Computed values

Na₂GaAlSn₄ (space group No. 4), temperature: 900, bands: hse06, carriers: electrons, doping: 19 by r2SCAN's bands fitted to HSE06's (with spin-orbit coupling) → band gap used in the calculation (HSE06 with spin-orbit coupling) 0.65 eV
Zn₂In₃GaO₈ (space group No. 166), temperature: 300, bands: hse06, carriers: electrons, doping: 19 by r2SCAN's bands fitted to HSE06's (with spin-orbit coupling) → band gap used in the calculation (HSE06 with spin-orbit coupling) 3.13 eV
Cs₂PdI₂Cl₄ (space group No. 139) by r2SCAN's bands fitted to HSE06's (with spin-orbit coupling) → band gap used in the calculation (HSE06 with spin-orbit coupling) 1.30 eV
BaCu₂O₂ (space group No. 141), temperature: 300, bands: hse06, carriers: holes, doping: 19 by r2SCAN's bands fitted to HSE06's (with spin-orbit coupling) → band gap used in the calculation (HSE06 with spin-orbit coupling) 2.71 eV
W₅MoTe₁₂ (space group No. 189), temperature: 900, bands: hse06, carriers: electrons, doping: 19 by r2SCAN's bands fitted to HSE06's (with spin-orbit coupling) → band gap used in the calculation (HSE06 with spin-orbit coupling) 1.07 eV
Cu3Au3Ta2Se8 (space group R3m) by r2SCAN's bands fitted to HSE06's (with spin-orbit coupling) → band gap used in the calculation (HSE06 with spin-orbit coupling) 2.41 eV
LaOS (space group Cmce) by r2SCAN's bands fitted to HSE06's (with spin-orbit coupling) → band gap used in the calculation (HSE06 with spin-orbit coupling) 2.49 eV
rhombohedral lanthanum tungsten nitride, temperature: 600, bands: hse06, carriers: holes, doping: 19 by r2SCAN's bands fitted to HSE06's (with spin-orbit coupling) → band gap used in the calculation (HSE06 with spin-orbit coupling) 1.91 eV
Ag2ZnSiTe4 (space group I-4), temperature: 300, bands: hse06, carriers: electrons, doping: 19 by r2SCAN's bands fitted to HSE06's (with spin-orbit coupling) → band gap used in the calculation (HSE06 with spin-orbit coupling) 1.33 eV
IrZnIn2 (space group P42/mnm), temperature: 600, bands: hse06, carriers: holes, doping: 19 by r2SCAN's bands fitted to HSE06's (with spin-orbit coupling) → band gap used in the calculation (HSE06 with spin-orbit coupling) 0.44 eV
demicheleite-(I) (BiSI) (space group Pnma), temperature: 900, bands: hse06, carriers: electrons, doping: 19 by r2SCAN's bands fitted to HSE06's (with spin-orbit coupling) → band gap used in the calculation (HSE06 with spin-orbit coupling) 1.67 eV
SnSe2 (space group I-42d), temperature: 900, bands: hse06, carriers: holes, doping: 19 by r2SCAN's bands fitted to HSE06's (with spin-orbit coupling) → band gap used in the calculation (HSE06 with spin-orbit coupling) 2.18 eV
CsInTe₂ (space group No. 122), temperature: 300, bands: hse06, carriers: electrons, doping: 19 by r2SCAN's bands fitted to HSE06's (with spin-orbit coupling) → band gap used in the calculation (HSE06 with spin-orbit coupling) 1.69 eV
In₁₈O₁₉ (space group No. 44), temperature: 900, bands: hse06, carriers: electrons, doping: 19 by r2SCAN's bands fitted to HSE06's (with spin-orbit coupling) → band gap used in the calculation (HSE06 with spin-orbit coupling) 1.84 eV
BaCu₂SiTe₄ (space group No. 152), temperature: 600, bands: hse06, carriers: electrons, doping: 19 by r2SCAN's bands fitted to HSE06's (with spin-orbit coupling) → band gap used in the calculation (HSE06 with spin-orbit coupling) 1.33 eV
CuGaSi2As4 (space group I-42m), temperature: 600, bands: hse06, carriers: holes, doping: 19 by r2SCAN's bands fitted to HSE06's (with spin-orbit coupling) → band gap used in the calculation (HSE06 with spin-orbit coupling) 0.52 eV
MgZn₃Sb₄ (space group No. 4), temperature: 900, bands: hse06, carriers: holes, doping: 19 by r2SCAN's bands fitted to HSE06's (with spin-orbit coupling) → band gap used in the calculation (HSE06 with spin-orbit coupling) 0.68 eV
CuAu₂TaSe₄ (space group No. 111), temperature: 600, bands: hse06, carriers: electrons, doping: 19 by r2SCAN's bands fitted to HSE06's (with spin-orbit coupling) → band gap used in the calculation (HSE06 with spin-orbit coupling) 1.43 eV
Ag3Cu5O4 (space group C2/m), temperature: 600, bands: hse06, carriers: electrons, doping: 19 by r2SCAN's bands fitted to HSE06's (with spin-orbit coupling) → band gap used in the calculation (HSE06 with spin-orbit coupling) 1.67 eV
YCo4Sn3Sb9 (space group R3), temperature: 300, bands: hse06, carriers: electrons, doping: 19 by r2SCAN's bands fitted to HSE06's (with spin-orbit coupling) → band gap used in the calculation (HSE06 with spin-orbit coupling) 0.22 eV
Th2Ni2InBi (space group I-42d), temperature: 900, bands: hse06, carriers: electrons, doping: 19 by r2SCAN's bands fitted to HSE06's (with spin-orbit coupling) → band gap used in the calculation (HSE06 with spin-orbit coupling) 0.09 eV
TiNiSi (space group F-43m), temperature: 300, bands: hse06, carriers: holes, doping: 19 by r2SCAN's bands fitted to HSE06's (with spin-orbit coupling) → band gap used in the calculation (HSE06 with spin-orbit coupling) 1.03 eV
CuAuO₂ (space group No. 14), temperature: 600, bands: hse06, carriers: electrons, doping: 19 by r2SCAN's bands fitted to HSE06's (with spin-orbit coupling) → band gap used in the calculation (HSE06 with spin-orbit coupling) 1.19 eV
CsCuO₂ (space group No. 63), temperature: 600, bands: hse06, carriers: holes, doping: 19 by r2SCAN's bands fitted to HSE06's (with spin-orbit coupling) → band gap used in the calculation (HSE06 with spin-orbit coupling) 2.98 eV